Computed values

formula	symmetry	functional	remark	excess enthalpy over a mechanical mixture of I4/mmm CaSn2S3 and I4/mmm CaSn2Se3 [meV/atom]
CaSn2Se2S	Amm2	PBEsol	doubtful: the cell and its end members may not have kept one structure	5.727
Ca2Sn4Se5S	Cmmm	HSE06	-	-0.674